First-principles data

According to DFT (r2SCAN), an O atom (bonded to 2 Ga and 1 Zn; 3.45 Å from the defect) at an O vacancy (charge +2; the missing O was bonded to 2 Ga and 1 Zn; nearest metals Ga at 1.8 Å, Ga at 2.0 Å, Zn at 2.3 Å, Zn at 3.0 Å and Zn at 3.7 Å) in low-density non-crystalline InGaZnO4 (mass density 5.24 g/cm³) (remark: not checked against measurements; a learned potential made the glass; includes a lasting rearrangement of the glass; without the cell's charged background, about 0.2 eV higher per unit of positive charge; with the core hole its sign may differ) has an O 1s XPS binding energy shift (initial-state approximation) referenced to the mean of all O sites in the defect-free film of -0.07 eV and an initial-state O 1s core-level binding energy shift relative to the same atom in the defect-free structure of -0.06 eV.